Ga2Zn2Ca (I4/mmm, no. 139); r2SCAN; volume 18.8 Å³ per atom
SnPb2BaS4 (Imma, no. 74); r2SCAN+rVV10; volume 27.4 Å³ per atom
NiP2TeO8 (P21/m); HSE06; calculated band gap 4.98 eV
Bi2GaPd3 (Cmc2_1, no. 36); r2SCAN; mean Bader charge (Pd) -0.44 e; mean Bader charge (Ga) 0.52 e; mean Bader charge (Bi) 0.40 e
C8H7ClO3 (P2_1, no. 4); r2SCAN+rVV10; distance to the next valence band 0.00 eV
Mo3TlO8 (C2/m, no. 12); r2SCAN+U; electrons per atom (filled shells, O 2p) 4.8; band centre from the valence band top (filled shells, O 2p) -3.76 eV
Cu3Pt (Pm-3m, no. 221); r2SCAN; interband ε2 (0.5 eV) 11; interband ε2 (0.75 eV) 15; interband ε2 (1 eV) 34; interband ε2 (1.25 eV) 30; interband ε2 (1.5 eV) 25; interband ε2 (2 eV) 18
Eu6OsO12 (R-3); r2SCAN; states at Fermi level with spin-orbit coupling 0.53 per eV per atom